First-principles data

crystal; experiment; theory; largest unsigned sphere-projected magnetic moment among nickel sites [μB]
orthorhombic perovskite NaNiF3; ordered moment 2 μB (orthorhombic, for Ni, 4.2 K); HSE06; 1.75